Calculated properties

Formula	Symmetry	System	Theory	Remark	Result
Zr4NbN5	R-3m	-	r²SCAN	-	density of states within about 0.4 eV of the Fermi level 0.333 states/eV per atom
AgC2Li	P-6m2	(11-20) face, 3.8 Å thick	HLE16	-	electron affinity 3.5 eV
molybdenum mononitride	P63/mmc	hafnium substituting for molybdenum (HfMo) (site 1 of 2), on 1 of 36 sublattice sites	r²SCAN	-	density of states within about 0.4 eV of the Fermi level 0.383 states/eV per atom
HfPd9Sc2	P4/mmm	-	r²SCAN	-	density of states within about 0.4 eV of the Fermi level 0.502 states/eV per atom
Mn5Ta4V	P4/mmm	(101) face, 8.8 Å thick	r²SCAN	-	surface energy 3.7 J/m²
Ga3GeLa3	Imm2	(010) face, 8.8 Å thick	HSE06	-	work function 3.4 eV
Pd2Te	I4/mmm	(001) surface, 8.2 Å film	rev-vdW-DF2	-	work function 4.6 eV
Ga3NP2	Imm2	(010) face, 5.5 Å thick	r²SCAN+rVV10	-	surface energy 1.2 J/m²
Cu2S2SeSn	Cmc21	-	PBE0	-	calculated band gap 1.2 eV
Au12CrIn3	P4/mmm	-	GGA-PBEsol	-	density of states within about 0.4 eV of the Fermi level 0.378 states/eV per atom; spin polarisation near the Fermi level -0.49 %; largest spin moment on one atom 3.738 μB
Pt2NiGe4	R-3m	(11-20) surface, 7.8 Å film	HSE06	-	work function 4.7 eV
CaNb2IrPt	Fmm2	-	GGA-PBEsol	-	density of states within about 0.4 eV of the Fermi level 0.735 states/eV per atom; shear modulus (Hill average) 50.13 GPa; Young's modulus (Hill average) 135.1 GPa; Poisson's ratio (Hill average) 0.347; longitudinal speed of sound in a polycrystal 4.651 km/s; transverse speed of sound in a polycrystal 2.249 km/s
MgSe2TeZn2	Cm	-	WC	-	calculated band gap 1.1 eV
Cl11N3P4	R3	-	HSE06	doubtful: two programs disagree under PBEsol	lattice constant c 15.43 Å
AsPdRu	F-43m	neutral arsenic self-interstitial (As_i), 48-atom supercell, elemental reference states	r²SCAN	-	formation energy 1.6 eV
B2Ta2W	P4/mbm	(100) face, 12.1 Å thick	r²SCAN+SOC	-	work function 4.3 eV
FeMg2Rh4Zr	P4/mmm	-	PBEsol+DMFT	-	largest lasting moment of a d shell in the paramagnet 2.966 μB; largest instantaneous moment of a d shell 3.091 μB
TlAsS2	P-1	sheet, 2 layers	r²SCAN+rVV10	-	electron affinity 3.6 eV
ordered CdSe0.25Te0.75	Amm2	-	r²SCAN	-	lattice constant a 4.570 Å; lattice constant b 9.135 Å; lattice constant c 12.88 Å; density 5.629 g/cm³; mean distance to the nearest neighbour 2.752 Å; mean distance from Te to its 4 nearest neighbours 2.826 Å
uranyl fluoride	R-3m	atomically thin sheet, 3-layer	r²SCAN+D3(BJ)	-	cleavage energy 0.2 J/m²
ordered MoSSe0.5Te0.5	C2/m	atomically thin sheet, 3-layer	HSE06+D3	-	cleavage energy 0.4 J/m²
Hf2S8TaZr	C2/m	-	r²SCAN+D3(BJ)	-	calculated band gap 0.0 eV
SnGe4S2Te3	R3m	-	HSE06	-	calculated band gap 0.6 eV
Au5Cr3	Cmmm	copper substituting for chromium (CuCr) (8-fold site), 8.33% Cu doping	HSE06	not the ground state	density of states within about 0.4 eV of the Fermi level 0.285 states/eV per atom; spin polarisation near the Fermi level 12.60 %; net spin moment of the cell 49.91 μB; largest spin moment on one atom 4.175 μB